GdAg11AlAs3Se16 (Pm, no. 6) was studied in HSE06, where its calculated least direct gap equals 0.83 eV.
Within HSE06, tetragonal TlInTe2 (I4/mcm, no. 140) is found to have a calculated least direct gap of 1.21 eV and a calculated band gap with spin-orbit coupling of 0.98 eV. When it is measured, the band gap is 0.86 eV (indirect).
Within r2SCAN, LiCu3HfTe4 (P-43m) is found to have a calculated least direct gap of 2.01 eV.
HgCdGeS4 (Pc) was studied in HSE06+D3, where its calculated least direct gap equals 2.44 eV, its calculated band gap with spin-orbit coupling equals 2.44 eV, its density equals 5.38 g/cm³ and its energy above competing phases equals 0 meV/atom.
natisite-type Na2TiGeO5 was studied in HSE06, where its calculated least direct gap equals 5.51 eV.
Within HSE06, Hf3SnO8 (P2/c, no. 13) is found to have a calculated least direct gap of 5.86 eV and a calculated band gap with spin-orbit coupling of 5.83 eV.
Zn2InSbN4 (I-4, no. 82) was studied in HSE06, where its calculated least direct gap equals 1.22 eV and its calculated band gap with spin-orbit coupling equals 1.22 eV.
Ac2Sn2O7 (Fd-3m, no. 227) was studied in HSE06, where its calculated least direct gap equals 3.99 eV, its calculated band gap with spin-orbit coupling equals 3.83 eV, its density equals 8.25 g/cm³ and its energy above competing phases equals -102 meV/atom.
alpha-FeP4 was studied in HSE06, where its calculated least direct gap equals 2.14 eV. Experiment gives FeP4 (P21/c) a band gap of 0.32 eV (monoclinic, 300 K, thermal gap, twice the resistivity activation energy, resistivity vs temperature).
Within r2SCAN0, Hf2TiO6 (P21/c, no. 14) is found to have a calculated least direct gap of 6.08 eV, a calculated band gap with spin-orbit coupling of 6.06 eV, a density of 8.41 g/cm³ and an energy above competing phases of 38 meV/atom.
SnP2O7 (P212121, no. 19) was studied in HSE06, where its calculated least direct gap equals 5.67 eV and its calculated band gap with spin-orbit coupling equals 5.67 eV.
NaMgSiTeSe2 (C2/m, no. 12) was studied in HSE06, where its calculated least direct gap equals 3.27 eV and its calculated band gap with spin-orbit coupling equals 2.99 eV.